Simulation summary

rev-vdW-DF2 run on cyclo[C(CH2CH3)CH2CH2CH2CH]* on Ru(0001) finished: shortest adsorbate-to-substrate H–Ru bond distance = 1.99 angstrom, shortest adsorbate-to-substrate C–Ru bond distance = 2.19 angstrom, longest intra-adsorbate C-C bond length = 1.54 angstrom, d_C–H of the adsorbed species = 1.15 angstrom